First-principles data

## RuCo2Ni2RhAl6 [Pmm2]
TM results
remark: doubtful: it includes the strain energy of another functional's geometry
energy of mixing from RuCo2Ni3Al6 and RuCo2Rh3Al6 in the Pmm2 structure: 4.801 meV/atom